{"compound": "MgCuIn", "space_group": "#62", "system": "wavelength: 633, thickness: 10", "method": "r2SCAN, for the best-conducting or the mean polarisation", "energy of the lowest-lying plasmon mode for the most conducting or the mean polarization [eV]": 12.39}
{"compound": "W3Se4S2", "space_group": "#187", "method": "rev-vdW-DF2", "net spin moment [Bohr magnetons per atom]": 0.00}